Computed values

ωB97M-V/SMD//B3LYP-D4 gives the aqueous cleavage of the In-O bond of In(OH)2(H2O)-OGa(OH)2(H2O) (a cluster model of an oxide of In, Ga, Zn or Sn, such as IGZO or ITO) by H2O2 (keeping its O-O bond) (plus 3 explicit H2O, etchant conc. 1 M, route beginning with attachment of the incoming group to the metal) (remark: this method missed its lab check; includes the metal's uptake of water; the metal may hold too few waters; forms with a further bridge, which can be much lower, were left out) a Gibbs free energy change from the separated reactants to the product complex at 25 °C of -25.7 kJ mol⁻¹.

DFT-r2SCAN predicts that Bi on Ir's site in amorphous Ir45Ta55 (mean over sites) (remark: not checked against measurements; a learned potential made the glass; only 1 site gave a value; sites were chosen for an easy hop of the host's atom) has a binding energy to a neighboring Ir vacancy (positive = attractive) of 0.32 eV and a migration energy for exchange with a neighbouring Ir vacancy of 0.31 eV.